Calculated properties

* regular Hf-O bond near the interface of monoclinic HfO₂(001) on amorphous SiO₂, 0.3 Å into the monoclinic HfO2 from interface 1, total charge 0, reaction: Hf-O + H2S → Hf-SH + H-O: r²SCAN+rVV10 (remark: one path at one site in one model; not checked against measurements) energy change from the isolated neutral site and gaseous H₂S to the initial state -0.14 eV, relative energy of the transition state (zero: separated neutral site and H₂S gas molecule) 0.54 eV, relative energy of the final state (zero: separated neutral site and H₂S gas molecule) 0.08 eV